At the r2SCAN level, trigonal NbMo2TcGa3Al17 (space group No. 149) shows a ρ of 4.77 g/cm3, a decomposition energy ΔE_d (compound minus competing phases) of 50 meV atom⁻¹, an atomization energy per atom of 4.14 eV/atom and a total density of states (TDOS) at E_F of 0.17 per eV per atom.
At the r²SCAN+rVV10 level, PbS2 (space group Pa-3) shows a ρ of 5.52 g/cm3, a decomposition energy ΔE_d (compound minus competing phases) of 73 meV atom⁻¹ and an atomization energy per atom of 3.46 eV/atom.
At the r²SCAN+rVV10 level, rhombohedral RbTlSe (space group No. 160) shows a ρ of 5.64 g/cm3, a decomposition energy ΔE_d (compound minus competing phases) of 37 meV atom⁻¹ and an atomization energy per atom of 2.81 eV/atom.
At the r2SCAN level, Ba7HfTi6O21 (space group R3) shows a ρ of 6.33 g/cm3, a decomposition energy ΔE_d (compound minus competing phases) of 4 meV atom⁻¹ and an atomization energy per atom of 6.54 eV/atom.
According to r2SCAN, cubic Ta6O7 (space group No. 225) has a ρ of 12.78 g/cm3, a decomposition energy ΔE_d (compound minus competing phases) of 118 meV atom⁻¹, an atomization energy per atom of 7.44 eV/atom and a total density of states (TDOS) at E_F of 0.02 per eV per atom.
At the r2SCAN level, cubic AlSn6O8 (space group No. 216) shows a ρ of 5.39 g/cm3, a decomposition energy ΔE_d (compound minus competing phases) of 132 meV atom⁻¹, an atomization energy per atom of 4.69 eV/atom and a total density of states (TDOS) at E_F of 0.29 per eV per atom.
At the PBEsol level, cubic LiCu2Si (space group No. 225) shows a ρ of 5.88 g/cm3, a decomposition energy ΔE_d (compound minus competing phases) of -6 meV atom⁻¹ and a total density of states (TDOS) at E_F of 0.22 per eV per atom.
At the r2SCAN level, CrVO4-type indium(III) phosphate shows a ρ of 4.78 g/cm3, a decomposition energy ΔE_d (compound minus competing phases) of -60 meV atom⁻¹ and an atomization energy per atom of 5.11 eV/atom. Experiment gives it a density of 4.9 g/cm³ (orthorhombic, 298 K).
According to r²SCAN+rVV10, L12 lanthanum tristannide has a ρ of 7.55 g/cm3, a decomposition energy ΔE_d (compound minus competing phases) of -9 meV atom⁻¹, an atomization energy per atom of 4.27 eV/atom and a total density of states (TDOS) at E_F of 0.70 per eV per atom.
According to r2SCAN, rhombohedral Li2PtGe2 (space group No. 166) has a ρ of 8.23 g/cm3, a decomposition energy ΔE_d (compound minus competing phases) of 49 meV atom⁻¹, an atomization energy per atom of 3.80 eV/atom and a total density of states (TDOS) at E_F of 0.24 per eV per atom.
According to r²SCAN+U, rhombohedral NiCoO2 (space group No. 166) has a ρ of 6.61 g/cm3 and a decomposition energy ΔE_d (compound minus competing phases) of 3 meV atom⁻¹.
According to r2SCAN, trigonal Na4Ca2O (space group No. 164) has a ρ of 1.50 g/cm3, a decomposition energy ΔE_d (compound minus competing phases) of 124 meV atom⁻¹, an atomization energy per atom of 2.41 eV/atom and a total density of states (TDOS) at E_F of 0.44 per eV per atom.
At the r2SCAN level, tetragonal B2AsP (space group No. 122) shows a ρ of 4.19 g/cm3, a decomposition energy ΔE_d (compound minus competing phases) of 19 meV atom⁻¹ and an atomization energy per atom of 4.93 eV/atom.
According to r2SCAN, triclinic Ga2GeO5 (space group No. 2) has a ρ of 5.74 g/cm3, a decomposition energy ΔE_d (compound minus competing phases) of 12 meV atom⁻¹ and an atomization energy per atom of 4.94 eV/atom. As measured, Ga2GeO5 (Pnnm) has a density of 4.98 g/cm³.
According to r²SCAN+rVV10, triclinic Mg2Zn5Al2O14H14Br4Cl2F4 (space group No. 2) has a ρ of 3.24 g/cm3 and an atomization energy per atom of 3.92 eV/atom.
According to r2SCAN, SiAsS (space group Pnma) has a ρ of 3.24 g/cm3, a decomposition energy ΔE_d (compound minus competing phases) of 99 meV atom⁻¹ and an atomization energy per atom of 3.84 eV/atom.
According to r2SCAN, Sc3TiN3 (space group Cm) has a ρ of 4.22 g/cm3, a decomposition energy ΔE_d (compound minus competing phases) of 57 meV atom⁻¹ and a total density of states (TDOS) at E_F of 0.42 per eV per atom.
At the rev-vdW-DF2 level, triclinic GeCOF6 (space group No. 1) shows a ρ of 2.59 g/cm3 and a decomposition energy ΔE_d (compound minus competing phases) of 57 meV atom⁻¹.
At the r2SCAN level, orthorhombic YCrS3 (space group No. 62) shows a ρ of 4.33 g/cm3, a decomposition energy ΔE_d (compound minus competing phases) of 33 meV atom⁻¹ and an atomization energy per atom of 4.98 eV/atom.
According to r²SCAN+rVV10, Ge2As2Se (space group Cmc21) has a ρ of 5.13 g/cm3, a decomposition energy ΔE_d (compound minus competing phases) of 61 meV atom⁻¹ and an atomization energy per atom of 3.47 eV/atom.
According to r²SCAN+rVV10, PtSnS4 (space group R-3m) has a ρ of 5.74 g/cm3, a decomposition energy ΔE_d (compound minus competing phases) of 35 meV atom⁻¹ and an atomization energy per atom of 4.12 eV/atom.
At the r²SCAN+rVV10 level, rhombohedral Cs4RbInPb8 (space group No. 166) shows a ρ of 6.71 g/cm3, a decomposition energy ΔE_d (compound minus competing phases) of 13 meV atom⁻¹ and an atomization energy per atom of 2.56 eV/atom.
According to r2SCAN, Cs2ZnPb (space group Cmcm) has a ρ of 4.93 g/cm3, a decomposition energy ΔE_d (compound minus competing phases) of -11 meV atom⁻¹ and an atomization energy per atom of 1.64 eV/atom.
According to r2SCAN, SrCaNi2H6 (space group Fm-3m) has a ρ of 4.54 g/cm3, a decomposition energy ΔE_d (compound minus competing phases) of 23 meV atom⁻¹, an atomization energy per atom of 3.20 eV/atom and a total density of states (TDOS) at E_F of 0.19 per eV per atom.
At the rev-vdW-DF2 level, orthorhombic Hg(NH2)Br (space group No. 51) shows a ρ of 5.91 g/cm3 and a decomposition energy ΔE_d (compound minus competing phases) of 130 meV atom⁻¹.
According to HSE06, olivine-type NaSmGeO4 has a ρ of 5.05 g/cm3 and a decomposition energy ΔE_d (compound minus competing phases) of -29 meV atom⁻¹. Experiment gives NaSmGeO4 (Pna21) a density of 5.13 g/cm³ (single crystal, X-ray density, X-ray diffraction).
At the r2SCAN level, rhombohedral GaO(OH) (gallium oxyhydroxide) (space group No. 160) shows a ρ of 4.85 g/cm3, a decomposition energy ΔE_d (compound minus competing phases) of 24 meV atom⁻¹ and an atomization energy per atom of 4.41 eV/atom. Experimentally, GaO(OH) (orthorhombic, Pnma) has a density of 5.2 g/cm³.
According to r²SCAN+rVV10, RhTa5O14 (space group P-1) has a ρ of 8.83 g/cm3, a decomposition energy ΔE_d (compound minus competing phases) of 17 meV atom⁻¹ and an atomization energy per atom of 7.22 eV/atom.
According to r2SCAN, orthorhombic Ba2IrO3 (space group No. 71) has a ρ of 8.17 g/cm3, a decomposition energy ΔE_d (compound minus competing phases) of 63 meV atom⁻¹, an atomization energy per atom of 5.41 eV/atom and a total density of states (TDOS) at E_F of 0.27 per eV per atom.
According to rev-vdW-DF2, moncheite (platinum ditelluride) has a ρ of 9.93 g/cm3, a decomposition energy ΔE_d (compound minus competing phases) of -72 meV atom⁻¹ and a total density of states (TDOS) at E_F of 0.46 per eV per atom. Experimentally, PtTe2 (P-3m1) has a density of 9.8 g/cm³ (CdI2 type, single crystal, slightly Pt-deficient, trace S, hydrostatic weighing).
According to r2SCAN, orthorhombic CdZnO2 (space group No. 33) has a ρ of 6.29 g/cm3, a decomposition energy ΔE_d (compound minus competing phases) of 41 meV atom⁻¹ and an atomization energy per atom of 3.46 eV/atom.
According to r²SCAN+rVV10, Sr2Ag4Nb3O10 (space group Cmmm) has a ρ of 6.40 g/cm3, a decomposition energy ΔE_d (compound minus competing phases) of 79 meV atom⁻¹, an atomization energy per atom of 5.82 eV/atom and a total density of states (TDOS) at E_F of 0.09 per eV per atom.